Computed values

crystal, system, functional, remark, result
"short-circuited Ir/o-Hf0.5Zr0.5O2/Ir heterostructure (polar Pca2_1 phase, all layers (111)-oriented)", "6 cation planes thick, ordered alloy, fcc Ir strained to fit the film, abrupt single-domain model, polarization counted from cubic fluorite, with 1/2 O removed and 1/2 F added for each outermost cation at its top interface, polarized away from the top interface, at the interface that the polarization points away from", r2SCAN+rVV10, not checked against measurements, density of atomic contacts across the interface between film-side O and electrode-side Ir 4.4 per nm²; d_min(O_film–Ir_electrode) 2.11 Å; mean contact distance between the film's oxygen and the electrode's iridium atoms 2.18 Å; density of atomic contacts across the interface between film-side F and electrode-side Ir 2.2 per nm²; d_min(F_film–Ir_electrode) 2.13 Å; mean contact distance between the film's fluorine and the electrode's iridium atoms 2.13 Å
"(001)-oriented monoclinic P21/c HfO2 between two O-ended IrO2(100) electrodes, short-circuited", "8 cation planes thick, clamped to the polar phase's lattice, twofold axis a along the polar phase's long axis, rutile IrO2 strained to fit the film, abrupt single-domain model, at the wider of its two interfaces", r2SCAN+rVV10, not checked against measurements; the electrode is strained by up to 5.1%; an electrode reconstructed; the film reconstructed here, density of atomic contacts across the interface between film-side O and electrode-side Ir 7.6 per nm²; d_min(O_film–Ir_electrode) 1.96 Å; mean contact distance between the film's oxygen and the electrode's iridium atoms 2.04 Å; density of atomic contacts across the interface between film-side Hf and electrode-side O 10.2 per nm²; d_min(Hf_film–O_electrode) 2.07 Å; mean contact distance between the film's hafnium and the electrode's oxygen atoms 2.24 Å
a shorted capacitor of polar (Pca21) Hf0.5Zr0.5O2 (001) between O-ended IrO2(100) electrodes, "8 cation planes thick, ordered alloy, rutile IrO2 strained to fit the film, abrupt single-domain model, polarization counted from cubic fluorite, with 1/2 O added for each outermost cation at its top interface, polarized toward the top interface, reached by spontaneous reversal from the opposite polarity, at the interface that the polarization points away from", r2SCAN+rVV10, not checked against measurements; the film reconstructed here, density of atomic contacts across the interface between film-side O and electrode-side Ir 7.6 per nm²; d_min(O_film–Ir_electrode) 1.85 Å; mean contact distance between the film's oxygen and the electrode's iridium atoms 1.94 Å; density of atomic contacts across the interface between film-side Hf and electrode-side O 5.0 per nm²; d_min(Hf_film–O_electrode) 2.15 Å; mean contact distance between the film's hafnium and the electrode's oxygen atoms 2.37 Å